Computed values

formula; symmetry; system; functional; remark; result
near-interface Se vacancy in the amorphous Al₂O₃/monolayer WSe₂ stack; -; 1.6 Å into the monolayer WSe2 from interface 1, at a site bonded to 3 W; HSE06+D3(BJ); "one site in one model; includes a wider rearrangement of the stack; this method missed its lab check"; "Et − EV (0/-1, ML WSe₂) 1.23 eV; (0/-1) transition level below the conduction band minimum of monolayer WSe₂ 0.52 eV; Fermi level above the amorphous Al₂O₃ VBM at which charge states 0 and -1 have equal formation energy 3.66 eV; CTL (0/-1) depth below the a-Al₂O₃ CBM 1.78 eV"
Nb; -; Mo_Nb center; PBEsol; "this method makes the host too soft in shear; this method missed its lab check"; "slope of the defect formation energy versus biaxial strain in the (110) plane (tensile positive) 14 meV/%; ∂E_form/∂ε for [100] uniaxial loading with free lateral relaxation, tensile strain positive 9 meV/%"
anatase TiO2; I41/amd; N on O's site next to N on O's site, charge -1, spin 1/2, about C1 symmetry, nucleus: N with 3 Ti at 1.87 to 1.92 Å, part of the defect, 2.7 Å from the atom with the most spin; HSE06; this charge is never the stable one; p-projected spin magnetization within the atom's PAW sphere 0.074 electrons
ZrSi2; Cmcm; C49 structure, axes c < a < b, in tension along [100], other stresses relaxed; RPBE; "not checked against measurements; in r2SCAN an instability sets in before the peak"; engineering strain corresponding to the ideal tensile strength 22.5 %
ligand-exchange pathway from MoBr₄ + BCl₃ to MoBr₃Cl + BBrCl₂ in the gas phase; -; -; ωB97X-D3(BJ); -; "d(Mo-Br) for the reacting bond of reactant 1 2.36 Å; Mayer bond index for the Mo-Br bond that reacts in the first reactant 1.17; Hirshfeld charge of Mo in the first reactant 0.49 e; bond distance d(B–Cl) (reactant 2, reacting bond) 1.74 Å; second-reactant Mayer bond order for the B–Cl bond that undergoes reaction 1.33; Hirshfeld (stockholder) charge of boron in the second reactant 0.16 e"
H/Si(100)-(2×1) (1 H per dimer atom) + HF (5.1 nm⁻²); -; recoil ejection of SiF3 from the surface, kick along the outward normal to the group SiF3 as a whole, which has 1 Si-Si bond to the surface and whose Si lies 1.48 Å below the highest atom, 1.18 nm² cell at 0 K, one trajectory after a recoil of 5.412 eV; r2SCAN molecular dynamics; -; "sphere-integrated magnetic moment on the SiF₃ fragment after 14.8 fs 0.00 μ_B; sphere-integrated magnetic moment on the SiF₃ fragment after 31.3 fs 0.00 μ_B; sphere-integrated magnetic moment on the SiF₃ fragment after 49.3 fs 0.00 μ_B; sphere-integrated magnetic moment on the SiF₃ fragment after 71.8 fs 0.00 μ_B; sphere-integrated magnetic moment on the SiF₃ fragment after 100.3 fs 0.00 μ_B; sphere-integrated magnetic moment on the SiF₃ fragment after 164.8 fs 0.42 μ_B"
Al1 N1; -; Y_Al–Ti_Al, charge 0, spin 1/2, about Cs symmetry, nucleus: Al with 4 N at 1.88 to 1.92 Å, 2.99 Å from the atom with the most spin; DD-PBE0 on HSE06 geometries; the isotropic part lacks core polarization; "a_iso(²⁷Al) 21.3 MHz; b(²⁷Al) = (A∥ − A_iso)/2 0.83 MHz"
Al-terminated Al₃Ti(110) with subsurface interstitial Cl; -; 1.4 Cl atoms/nm², most stable site 2.15 to 5 Å deep; rev-vdW-DF2; metastable, as a structure with a displaced host atom lies over 1 eV lower; "largest atomic displacement in the host lattice 0.73 Å; deformation energy E_def of the host lattice 2.83 eV"
hydrolytic cleavage of the zirconium–oxygen bond of the ZrO₂ model compound ZrF₃-OZr(OH)₃ by H₃O⁺ in aqueous acid; -; 3 further explicit waters, etchant at 1 mol/L, hydrolysis; PBE0-D3(BJ)/SMD//B3LYP-D4; "this method missed its lab check; the change with temperature is unreliable; the metal has fewer neighbors than in many solids, so may react far more easily than its film; the metal may hold too few waters; ωB97M-V's barriers on metals are below measured ones; forms with a further bridge, which can be much lower, were left out"; "log10 of the Eyring rate constant per bond (s⁻¹) at 80 °C and 1 M etchant 5.2; log10 of the Eyring rate constant per bond (s⁻¹) at 160 °C and 1 M etchant 6.7"
reaction Zr(CH3O)(MeCp)2(CH3)* + H* → Zr(CH3O)(MeCp)(CH3)* + MeCpH* on Al-terminated D023-ZrAl3(110); -; MeCpH: 1-methylcyclopentadiene; RPBE//rev-vdW-DF2; "the path may rise further; only an estimate, as no saddle converged"; activation barrier with respect to the separately adsorbed reactants 1.95 eV
Se at the site of a nitrogen dangling bond with three Ga neighbours, near the interface of an Al₂O₃ on Al₀.₂₅Ga₀.₇₅N(0001) stack; -; 1.2 Å into the Al0.25Ga0.75N from interface 2, the N face, (000-1), of Al0.25Ga0.75N against Al2O3; r2SCAN; "one site in one model; not checked against measurements"; passivation reaction energy (negative if exothermic) exchanging atoms with trigonal Se and N2 molecules (Fermi level at mid-gap of Al0.25Ga0.75N) -1.04 eV
freestanding ZnO thin film with (0001) orientation and 6 cation layers derived from the wurtzite structure (P63mc); -; 2×2 cell, with 1 × (NH2⁻ added on the positive face and H⁺ added on the negative face) per 36 Å² cell; LDA on r2SCAN+rVV10 geometries; "not checked against measurements; unsure, as the film's gap is nearly or fully closed in r2SCAN+rVV10; includes the effect of the field from its faces' net charge; the bare film is only metastable"; ΔE_rxn per pair of charges added to the faces (clean-slab reference, NH₃ consumed, exothermic if negative) -3.087 eV
gaseous Co(CO)2(NO)(py); -; name: dicarbonyl(nitrosyl)(pyridine)cobalt; G0W0@ωB97X-D3(BJ)//ωB97X-D3(BJ); "not checked against measurements; spin-contaminated"; "EB of occupied level 13 (numbered from the HOMO, degenerate levels grouped) 13.8 eV; EB of occupied level 14 (numbered from the HOMO, degenerate levels grouped) 14.2 eV; EB of occupied level 15 (numbered from the HOMO, degenerate levels grouped) 14.4 eV; EB of occupied level 16 (numbered from the HOMO, degenerate levels grouped) 14.7 eV; EB of occupied level 17 (numbered from the HOMO, degenerate levels grouped) 14.7 eV; EB of occupied level 18 (numbered from the HOMO, degenerate levels grouped) 14.8 eV"
La segregated at the Σ9 (221)[11̄0] symmetric tilt grain boundary in bcc Mo; -; one solute atom per 0.89 nm²; PBEsol; only its sign in r2SCAN was checked against measurements; Rice-Wang change in work of separation per solute atom, solute left in its as-cleaved position (negative if embrittling) -1.39 eV
monoclinic HfO₂; P2₁/c; Cuᵢ–Lu_Hf, charge +1, spin 1/2, about C1 symmetry, nucleus: Hf with 7 O at 2.05 to 2.20 Å and 1 Cu at 2.55 Å, 2.55 Å from the atom with the most spin; HSE06; "hardly checked against measurements for such a metal; the isotropic part lacks core polarization"; "isotropic hyperfine coupling constant of ¹⁷⁷Hf -5.50 MHz; ¹⁷⁷Hf dipolar HFC A_dip (A∥ = A_iso + 2A_dip) -0.30 MHz"
an extra Ni atom in amorphous AlN; -; mean over cells' lowest sites; DD-PBE0 on r2SCAN geometries; "not checked against measurements; a learned potential made the glass; charge or spin leaves the guest in some cells"; "(+3/+2) charge transition level above the VBM 0.18 eV; (0/-1) charge transition level above the VBM 3.25 eV"